Simulation summary

In2Ga5P5Sb2 [R3m] by GGA-PBEsol → volume per atom 23.9 Å³/atom
Ca₂MnO₄ [I4/mmm], on the lattice of Ca2TaO4 by LDA → average DOS within approximately ±0.2 eV of the Fermi level 0.361 states/eV per atom, DOS spin polarization near E_F 95.58 %, largest local spin magnetic moment μ_spin 2.712 Bohr magnetons [measured: unstrained Ca2MnO4 (tetragonal, I4/mmm): ordered moment = 2 μB (for Mn, 4.2 K)]
rock-salt CdTe [Fm-3m], +1.6% uniaxial strain along [001], other dimensions held by WC → average DOS within approximately ±0.2 eV of the Fermi level 0.499 states/eV per atom, mean Fermi velocity ⟨v_F⟩ 5.505 10⁵ m/s
ordered Zn₀.₅Cd₀.₅Se₀.₂₅Te₀.₇₅ [Amm2] by HSE → computed smallest direct gap 1.381 eV, median ħω of optical transitions 5.332 eV
Zr3Pd3Al2Ga [Ama2] by r²SCAN → volume per atom 17.6 Å³/atom
MgSe₂ [P6₃/mmc] by r²SCAN+D3(BJ) (remark: doubtful: the cell's symmetry or starting geometry may have kept it from a lower structure) → volume per atom 22.4 Å³/atom
LaHg₂Tl [Fm3̄m] by BLYP → volume per atom 29.9 Å³/atom
K5HBr4 [R-3m] by r²SCAN → volume per atom 33.6 Å³/atom
Ti₇Ni₆ [R3̄m], +0.75% biaxial strain in the (0001) plane by HSE → computed band gap 0.00 eV
Pb₂Sn₂MgTe₅ [R3m] by GGA-PBEsol → volume per atom 31.0 Å³/atom
CoMn₂NbO₆ [P1] by r²SCAN+rVV10 → volume per atom 10.8 Å³/atom
pyrite-type SiO₂ [Pa3̄] by RPA@r²SCAN → ΔH_f -2.56 eV per atom [measured: SiO2 (phase not stated): formation enthalpy = -910.9 kJ/mol, or -3.147 eV/atom (298 K)]
Ir₃CuAl₆ [P3m1], +2% biaxial strain in the (0001) plane by r²SCAN → computed band gap 0.00 eV
Sr₂HfSnO₆ [Fm3̄m], at 10 GPa by r²SCAN → electron effective mass 0.37 mₑ
TiWCo9Cu [R3m], -0.75% uniaxial strain along [1-100] by EAM (force field) → strain energy -0.013 meV atom⁻¹, uniaxial normal stress (compression negative) 0.061 GPa
Nb2Fe3Al [P4/mmm] by r²SCAN → net magnetization 0.70 μB/atom
TiAlO₃ [Pnma], +3% uniaxial strain along [010] by vdW-DF2 → computed band gap 0.00 eV
ordered Hg₀.₇₅Zn₀.₂₅S₀.₂₅Te₀.₇₅ [R3m] by GGA-PBEsol → arithmetic mean of the Voigt and Reuss shear moduli 15.12 GPa, Young's modulus E in the Hill approximation 40.91 GPa, elastic stiffness coefficient c11 70.02 GPa, elastic stiffness coefficient c12 35.21 GPa, elastic stiffness coefficient c13 31.82 GPa, elastic stiffness coefficient c33 79.85 GPa
Fe₆BSi₂ [P6̄2m] by MS-PBEl → average DOS within approximately ±0.2 eV of the Fermi level 0.429 states/eV per atom, DOS spin polarization near E_F -39.42 %, largest local spin magnetic moment μ_spin 2.302 Bohr magnetons
RbNaCdTe₂ [C2] by GGA-PBEsol → volume per atom 33.6 Å³/atom
K2LiGaF6 [Fm-3m], at 5 GPa by revPBE0 → computed smallest direct gap 10.19 eV
LaFCl₂ [R3m], at 4 GPa by r²SCAN+D3(BJ) (remark: doubtful: two programs disagree under rev-vdW-DF2) → electron effective mass 1.54 mₑ
ordered AlAs₀.₈Sb₀.₂ [I4̄] by PET-MAD-S 1.6 (machine-learned potential) → bulk modulus B 63 GPa
Mn₂RuAuSb₂ [P4̄m2], +3% uniaxial strain along [110] by GGA-PBEsol → volume per atom 19.4 Å³/atom
C₄H₉AsO₄S [Pc] by r²SCAN+D4 → directional harmonic mean hole mass ⟨1/m_h*⟩⁻¹ 1.692 mₑ
delta-Sb₂Te, +3% uniaxial strain along [11-20], other dimensions held by r²SCAN+D3(BJ) → average DOS within approximately ±0.2 eV of the Fermi level 0.065 states/eV per atom, strain energy 7.257 meV atom⁻¹, uniaxial normal stress (compression negative) 2.390 GPa
Gd3Ga5O12 [Ia-3d] by GGA-PBEsol → arithmetic mean of the Voigt and Reuss shear moduli 80.69 GPa, Young's modulus E in the Hill approximation 208.5 GPa, elastic stiffness coefficient c11 269.6 GPa, elastic stiffness coefficient c12 115.6 GPa, elastic stiffness coefficient c44 83.22 GPa, largest local spin magnetic moment μ_spin 6.880 Bohr magnetons [measured: shear modulus = 88.25 GPa (garnet, single crystal, 298 K, Hill average of single-crystal constants, adiabatic, ultrasonic pulse), Young's modulus = 225 GPa (garnet, single crystal), C11 = 285.9 GPa (garnet, single crystal, 293 K), C12 = 116 GPa (garnet), C44 = 90.3 GPa (garnet, single crystal, 293 K)]
In₄Al₂NP₅ [Pm] by MACE-MPA-0 (machine-learned potential) (remark: without LO-TO splitting) → maximum zone-center phonon frequency (no LO-TO splitting) 452 cm⁻¹
NaCdF₃ [Pm3̄m] by RPA@r²SCAN → ΔH_f -2.39 eV per atom
SnMoS₂Se₂ [Pm] by r²SCAN+rVV10 → average DOS within approximately ±0.2 eV of the Fermi level 0.293 states/eV per atom
SrSnS₂ [R3̄m] by HSE → computed band gap 1.85 eV
ordered Sn₁.₅Si₂.₅GeC₃ [P3m1] by TM → average DOS within approximately ±0.4 eV of the Fermi level 0.140 states/eV per atom